{"formula": "BeAl2SiAs4(100) surface", "sg": "I-4", "case": "slab: large", "xc": "the study of adsorption in HSE06 (starting from r2SCAN's structures)", "E_ads of CO (HSE06) [eV]": -0.90}
{"formula": "Cs2Ba25Ti2O28", "sg": "P4mm", "xc": "HSE06", "calculated energy gap [eV]": 0.00}
{"formula": "Ta4O9(31-1) surface", "sg": "C2/c", "xc": "r2SCAN", "surface energy per unit area [J/m2]": 1.11}
{"formula": "La16SmIr15O48(01-1) surface", "sg": "P-1", "xc": "r2SCAN", "remark": "4f levels left out", "ionization potential (IP) [eV]": 3.18}